{"compound": "Pd2Sc23Ga7O48", "space_group": "P1", "method": "HSE", "average volume per atom [A^3/atom]": 11}
{"compound": "KNaCaLu4O8", "space_group": "P21/m", "system": "compare: mixture", "method": "GGA-PBEsol", "V_0 (PBEsol) [A^3/atom]": 15.17, "PBEsol formation energy [eV per atom]": -3.083}